Lu-Sc-V-Fe compound LuScVFe3 [P213, no. 198]; r2SCAN; bulk modulus B0 98 GPa
bismuth cadmium chloride (BiCd2Cl7) [P21, no. 4], (10-2)-oriented surface; r2SCAN+rVV10; surface energy σ 0.17 J/m^2